{"formula": "bilayer of WSSe (S-W-Se from the bottom) on MoSSe (Se-Mo-S from the bottom) sliding from AbA BaB to AbA CbC stacking", "case": "stacking sequence read from the bottom up, capital letters denote anions, lattice-matched by strain", "xc": "r2SCAN+rVV10", "remark": "not checked against measurements", "switchable 2D polarization (half the magnitude of the change in the vertical dipole per area) [pC/m]": 0.010, "interlayer binding energy (in AbA BaB stacking) [meV/Å²]": 21.60, "sliding barrier (out of AbA BaB stacking) [meV per unit cell]": 19.19, "sliding barrier per area (out of AbA BaB stacking) [meV/Å²]": 2.116, "sliding barrier (out of AbA CbC stacking) [meV per unit cell]": 8.18, "peak interlayer shear stress (out of AbA BaB stacking) [MPa]": 494}